Calculated properties

| Formula | Symmetry | Functional | MLIP-relaxed volume (no DFT relaxation) [Å^3/atom] | MLIP formation energy (MLIP-relaxed structure, no DFT relaxation) [eV/atom] | ML-potential decomposition energy (negative if stable, structure relaxed by the potential and not by DFT) [meV/atom] |
|---|---|---|---|---|---|
| VNi8S8 | Fm-3m, no. 225 | a learned potential, on a structure that the potential relaxed and DFT didn't | 14.50 | -0.544 | 8 |
| FeKI4 | P4/nbm, no. 125 | a learned potential, on a structure that the potential relaxed and DFT didn't | 41.19 | -0.770 | 20 |
| NiFeAsO5 | C2/c | a learned potential, on a structure that the potential relaxed and DFT didn't | 11.52 | -1.531 | 26 |
| Ca3SiCl2 | Pnma, no. 62 | a learned potential, on a structure that the potential relaxed and DFT didn't | 27.36 | -1.496 | 134 |